Formula  Space group  Case  Theory  Result
monoclinic Sn2Pb2SeSTe2  Pm, No. 6  -  DFT-LDA  energy of mixing from PbSnSTe and PbSnSeTe in the P21/m structure 1.891 meV/atom
tetragonal Ag2Ba2SeTeCl2  P4mm, No. 99  -  HISS+SOC  mean electron effective mass 0.29 electron masses
orthorhombic Rh4Ti2SiGe  Cmmm, No. 65  biaxially strained by -0.75% in the (001) plane  HISS  lowest optical phonon at the zone centre (negative if imaginary) 42.88 cm⁻¹
rhombohedral AlIn5Sb6  R3, No. 146  -  r2SCAN meta-GGA  formation energy -0.2 eV per atom